First-principles data

MnCu$_2$SiS$_4$ (I$\bar{4}$2m) was studied in r2SCAN and PBEsol+U, where its strongest IR peak position equals 484 cm⁻¹, its absolute infrared intensity of the most intense band equals 1107 km/mol, its sum of infrared (IR) band intensities equals 2368 km/mol and its highest longitudinal-optic (LO) polar mode frequency equals 522 cm⁻¹. double perovskite CrCa$_2$SbO$_6$ (600 K) was studied in r2SCAN+U, where its phononic part of the thermal conductivity equals 4.1 W m⁻¹ K⁻¹, its isotopically pure lattice thermal conductivity equals 4.1 W m⁻¹ K⁻¹, its lattice thermal conductivity of a polycrystal with 100 nm grains equals 3.3 W m⁻¹ K⁻¹, its lattice thermal diffusivity equals 1.2 mm²/s, its C$_V$ per unit volume equals 3.35 MJ/(m³ K) and its heat-capacity-weighted anharmonic linewidth-to-frequency ratio in percent equals 3.7.